Q: What does MS-PBEl give for In4SbSe3 (space group No. 139)?
A: The density of electronic states g(E) within roughly 0.2 eV on either side of the Fermi level is 0.364 states/eV per atom.

Q: What does PBEsol give for ScIr2Co (space group P4/mmm)?
A: The density of electronic states g(E) within roughly 0.2 eV on either side of the Fermi level is 1.158 states/eV per atom, the average band velocity magnitude at EF is 3.343 10⁵ m/s, the spin polarization near the Fermi level is -18.82 % and the maximum site-projected spin moment is 0.552 Bohr magnetons.

Task: estimate the PBEsol result for Ni3TiSiGe (space group No. 187) (at 4 GPa).
Answer: density of electronic states g(E) within roughly 0.2 eV on either side of the Fermi level 0.700 states/eV per atom

Q: What does r2SCAN give for La4CuIn3 (space group P4/mmm)?
A: The density of electronic states g(E) within roughly 0.2 eV on either side of the Fermi level is 0.820 states/eV per atom.

Task: estimate the vdW-DF-cx result for LaBiS (space group P4/nmm) (-2.4% biaxial strain in the (001) plane) (remark: doubtful: the k-mesh, or the interpolation on it, may be too coarse).
Answer: density of electronic states g(E) within roughly 0.2 eV on either side of the Fermi level 0.111 states/eV per atom

Q: What does PBEsol give for ZrV2Te4 (space group C2/m)?
A: The density of electronic states g(E) within roughly 0.2 eV on either side of the Fermi level is 0.872 states/eV per atom and the maximum site-projected spin moment is 1.615 Bohr magnetons.

Task: estimate the PBEsol result for Cd2Ag5 (space group No. 2).
Answer: density of electronic states g(E) within roughly 0.2 eV on either side of the Fermi level 0.290 states/eV per atom

In the lab, Al (Fm-3m) shows a shear modulus of 27.2 GPa (A1 (fcc), polycrystal), a Young's modulus of 71 GPa (face-centered cubic), a C11 of 108.2 GPa (fcc) and a C12 of 61.3 GPa (fcc).
Q: What does r2SCAN give for Al (aluminium)?
A: The density of electronic states g(E) within roughly 0.2 eV on either side of the Fermi level is 0.368 states/eV per atom, the average band velocity magnitude at EF is 14.87 10⁵ m/s, the G_Hill is 41.58 GPa, the Young's modulus (Voigt–Reuss–Hill average) is 108.6 GPa, the C11 is 141.5 GPa and the C12 is 69.02 GPa.

Q: What does HSE06 give for Mo2CrNbN4 (space group P-3m1)?
A: The density of electronic states g(E) within roughly 0.2 eV on either side of the Fermi level is 0.275 states/eV per atom, the G_Hill is 238.6 GPa, the Young's modulus (Voigt–Reuss–Hill average) is 580.8 GPa, the C11 is 636.1 GPa, the C12 is 210.9 GPa and the C13 is 152.4 GPa.

Task: estimate the AM05 result for Cu3AgMo2Nb2 (space group No. 99) (+0.8% biaxial strain in the (001) plane).
Answer: density of electronic states g(E) within roughly 0.2 eV on either side of the Fermi level 0.788 states/eV per atom

Task: estimate the LDA result for Sn2TiS6 (space group No. 162) (on the lattice of HfSn2S6).
Answer: density of electronic states g(E) within roughly 0.2 eV on either side of the Fermi level 0.196 states/eV per atom

Q: What does HSE06 give for WMn2Ge (space group P4/mmm) (+1.5% biaxial strain in the (001) plane)?
A: The density of electronic states g(E) within roughly 0.2 eV on either side of the Fermi level is 0.147 states/eV per atom.

Q: What does r2SCAN give for AuLiKAs (space group No. 160)?
A: The density of electronic states g(E) within roughly 0.2 eV on either side of the Fermi level is 0.041 states/eV per atom.

Task: estimate the MS1 result for Zr2C (dizirconium carbide) (space group No. 164).
Answer: density of electronic states g(E) within roughly 0.2 eV on either side of the Fermi level 0.625 states/eV per atom and average band velocity magnitude at EF 3.144 10⁵ m/s

Task: estimate the LAK result for Ga2CuAuLa (space group No. 129).
Answer: density of electronic states g(E) within roughly 0.2 eV on either side of the Fermi level 0.512 states/eV per atom

Q: What does WC give for B20 SnRh?
A: The density of electronic states g(E) within roughly 0.2 eV on either side of the Fermi level is 0.288 states/eV per atom.

Q: What does HSE06 give for IrYGe2 (space group No. 63) (at 6 GPa)?
A: The density of electronic states g(E) within roughly 0.2 eV on either side of the Fermi level is 0.336 states/eV per atom.

Task: estimate the r2SCAN+D3(BJ) result for 6R-TaSe2 (space group R3m) (+0.5% biaxial strain in the (0001) plane).
Answer: density of electronic states g(E) within roughly 0.2 eV on either side of the Fermi level 0.605 states/eV per atom, total energy per atom referenced to zero strain 0.696 meV/atom and average in-plane stress (tensile positive) 0.988 GPa

Task: estimate the PBEsol result for MoMnNi6 (space group P-6m2).
Answer: density of electronic states g(E) within roughly 0.2 eV on either side of the Fermi level 0.919 states/eV per atom, spin polarization near the Fermi level 14.97 % and maximum site-projected spin moment 3.274 Bohr magnetons

Q: What does HLE17 give for CrPdS4 (space group No. 10)?
A: The density of electronic states g(E) within roughly 0.2 eV on either side of the Fermi level is 0.416 states/eV per atom, the spin polarization near the Fermi level is 42.32 % and the maximum site-projected spin moment is 3.194 Bohr magnetons.

Q: What does r2SCAN give for ε-trinickel nitride (+1% uniaxial strain along [1-100], other dimensions held)?
A: The density of electronic states g(E) within roughly 0.2 eV on either side of the Fermi level is 0.576 states/eV per atom, the total energy per atom referenced to zero strain is 0.946 meV/atom and the uniaxial stress (+ tensile, − compressive) is 3.050 GPa.

Task: estimate the rMGGAC result for Ni4Y2MgSi3 (space group No. 115) (+1.5% biaxial strain in the (110) plane) (remark: doubtful: the run may have ended in a false, metastable or unconverged electronic or spin state).
Answer: density of electronic states g(E) within roughly 0.2 eV on either side of the Fermi level 0.600 states/eV per atom

Task: estimate the HSE06 result for Ru2Te3 (space group R-3).
Answer: density of electronic states g(E) within roughly 0.2 eV on either side of the Fermi level 0.423 states/eV per atom

Q: What does LDA (VWN) give for ReTa4 (space group No. 87) (at 15 GPa)?
A: The density of electronic states g(E) within roughly 0.2 eV on either side of the Fermi level is 0.755 states/eV per atom.

Task: estimate the vdW-DF-cx result for Pt2ZrSSe5 (space group No. 156) (on the lattice of VPt2SSe5).
Answer: density of electronic states g(E) within roughly 0.2 eV on either side of the Fermi level 0.161 states/eV per atom

Q: What does r2SCAN+SOC give for SnTe3 (space group No. 123) (remark: doubtful)?
A: The density of electronic states g(E) within roughly 0.2 eV on either side of the Fermi level is 0.503 states/eV per atom.

Task: estimate the r2SCAN result for NiSrGe2 (space group No. 63) (+1.2% biaxial strain in the (010) plane).
Answer: density of electronic states g(E) within roughly 0.2 eV on either side of the Fermi level 0.508 states/eV per atom, total energy per atom referenced to zero strain 1.858 meV/atom and average in-plane stress (tensile positive) 1.323 GPa

Task: estimate the r2SCAN result for Ga7Pt2Sc (space group No. 139) (+2.4% biaxial strain in the (110) plane, other dimensions held).
Answer: density of electronic states g(E) within roughly 0.2 eV on either side of the Fermi level 0.264 states/eV per atom and average in-plane stress (tensile positive) 5.297 GPa

Task: estimate the HSE06 result for PtV3N (space group No. 221).
Answer: density of electronic states g(E) within roughly 0.2 eV on either side of the Fermi level 0.662 states/eV per atom, G_Hill 85.26 GPa, Young's modulus (Voigt–Reuss–Hill average) 232.7 GPa, C11 379.4 GPa, C12 239.9 GPa and C44 97.52 GPa

Q: What does PBEsol+D3(BJ) give for Sn2S3Te (space group P3m1) (-1.5% uniaxial strain along [1-100])?
A: The density of electronic states g(E) within roughly 0.2 eV on either side of the Fermi level is 0.266 states/eV per atom.

Task: estimate the r2SCAN result for Ag2SnSTe2 (space group P3m1) (on the lattice of In2SnSTe2) (remark: doubtful: this method may have relaxed the cell to another structure than the given one).
Answer: density of electronic states g(E) within roughly 0.2 eV on either side of the Fermi level 0.608 states/eV per atom

Q: What does r2SCAN+rVV10 give for VTe2 (vanadium(IV) telluride) (space group No. 186) (+0.75% biaxial strain in the (0001) plane)?
A: The density of electronic states g(E) within roughly 0.2 eV on either side of the Fermi level is 0.712 states/eV per atom, the spin polarization near the Fermi level is 74.94 % and the maximum site-projected spin moment is 1.622 Bohr magnetons.